Calculated properties

formula & symmetry & functional & remark & ΔH$_{f}$ [eV/atom] \\
\hline
Be2Cd3STe4 & R3m & AM05 & doubtful: it includes the strain energy of another functional's geometry & -0.26 \\
hexagonal Na$_{2}$AuCuTe$_{2}$ & P$\bar{6}$m2 & HSE06 hybrid DFT & doubtful: it includes the strain energy of another functional's geometry & -0.62 \\